We ran transition-state theory on rev-vdW-DF2//r²SCAN+rVV10 on the reaction C2H5S2* → C2H4 + HS* + S* at a full inhibitor layer of 1,2-ethanedithiol (bound by ethanedithiol → C2H5S2* + ½ H2; 3.4 per nm²) on clean TiN(100) (1.78 nm² cell) (remark: r2SCAN+rVV10 missed its lab check on layers' densities and losses; a structure isn't fully relaxed; other bonds change too; the products may lie far above their lowest places; the reference surface relaxed to a lower form; with estimated vibrations) and found that its log10 of the reverse rate constant in s⁻¹ at 250 °C is 2.2.
When the reaction O-H* + Hf(NEtMe)4 → O-Hf(NEtMe)3* + HNEtMe (Hf(NEtMe)4 = tetrakis(ethylmethylamido)hafnium) on Si(100)-(2×1):OH,H (one pair per dimer, OH confined to one side of the dimer row) (1.18 nm² cell) is calculated with HSE06-D3(BJ)//r²SCAN+rVV10 (remark: not checked against measurements), the ΔE_rxn (separated reactants → adsorbed products) is -2.59 eV, the ΔE_rxn (separated reactants → separated products) is -1.81 eV and the E_des of the gaseous product is 0.79 eV.
When tetrakis(dimethylamido)hafnium adsorbed on β-Si3N4(0001) covered with Cl (6.0 nm⁻²) and NH (6.0 nm⁻²) (1.50 nm² cell) is calculated with HSE06-D3(BJ)//r²SCAN+rVV10 (remark: not checked against measurements), the energy change on adsorption of the intact molecule (negative if bound) is -0.69 eV.
When the reaction O-H* + HfCl4 → O-HfCl3* + HCl at a full inhibitor layer of pinacolborane (bound by HBpin + H* → BC6H12O2* + H2; 3.3 per nm²), less one molecule per cell, on amorphous HfO2 with 6.7 OH per nm² (1.19 nm² cell) is calculated with rev-vdW-DF2//r²SCAN+rVV10 (remark: not checked against measurements; one patch of a glass that a learned potential made), the ΔE_rxn (separated reactants → adsorbed products) is -0.61 eV and the ΔE_rxn (separated reactants → separated products) is -0.34 eV.
When the reaction C2H5O* → C2H4O + H* at a full inhibitor layer of ethanol (bound by EtOH + OH* → C2H5O* + H2O; 5.7 per nm²) on wurtzite CoO(0001) with 5.7 bridging OH per nm² (a model of native cobalt oxide) (1.40 nm² cell) is calculated with optB88-vdW//r²SCAN+rVV10 (remark: r2SCAN+rVV10 missed its lab check on layers' densities and losses; this method nearly closes the oxide's gap), the reaction energy excluding product desorption is 1.02 eV, the overall reaction energy to the desorbed, non-interacting products is 1.86 eV and the E_des of the gaseous product is 0.84 eV.
We ran optB88-vdW//r²SCAN+rVV10 on the reaction Ru(tmm)(CO)3 → Ru(tmm)(CO)2* + CO* (Ru(tmm)(CO)3 = tricarbonyl(trimethylenemethane)ruthenium) at a full inhibitor layer of (3-aminopropyl)triethoxysilane (bound by APTES → SiC9H22NO3* + ½ H2; 1.3 per nm²), less one molecule per cell, on Ru (0001), bare (1.57 nm² cell) (remark: not checked against measurements; from a constrained structure, not a true saddle) and found that its apparent barrier (transition state vs. separated reactants) is -3.30 eV and its ΔE‡ shift of the TS level by the inhibitor (inhibited − uninhibited, best site on each) is -0.15 eV.
When the reaction MoH(C5H5)2* + H2 → MoH2(C5H5)* + CpH on a-TiO2 (4.1 OH/nm²) bearing O-MoH(C5H5)2* formed by O-H* + Cp2MoH2 → O-MoH(C5H5)2* + H2 (1.46 nm² cell, gas at 10 Pa) is calculated with transition-state theory on HSE06-D3(BJ)//r²SCAN+rVV10 (remark: not checked against measurements; a lower path may exist; one patch of a glass that a learned potential made; the adsorbed and transition states count from slightly different forms of the surface; the reference surface relaxed to a lower form; the surface rearranged as it relaxed; with estimated vibrations), the log10 of the net rate per site in s⁻¹ at 150 °C, ignoring competing reactions is -16.2, the log10 of the net rate per site in s⁻¹ at 250 °C, ignoring competing reactions is -12.7, the log10 of the net rate per site in s⁻¹ at 350 °C, ignoring competing reactions is -10.3 and the log10 of the net rate per site in s⁻¹ at 450 °C, ignoring competing reactions is -8.5.
When the reaction [C2H5O]* + MoO2Cl2 → Cl* + [C2H5O]MoO2Cl at a full inhibitor layer of ethanol (bound by EtOH + OH* → C2H5O* + H2O; 3.4 per nm²), less one molecule per cell, on a-MoO3 surface (4.1 OH nm⁻²) representing the native oxide of molybdenum (1.46 nm² cell, gas at 10 Pa) is calculated with transition-state theory on HSE06-D3(BJ)//r²SCAN+rVV10 (remark: not checked against measurements; in the adsorbed product the ligand only bridges to the surface; one patch of a glass that a learned potential made; with estimated vibrations), the Arrhenius activation energy for product desorption into the gas phase at 400 °C is 0.86 eV and the log10 of the rate coefficient for desorption of the gaseous product in s⁻¹ at 400 °C is 12.9.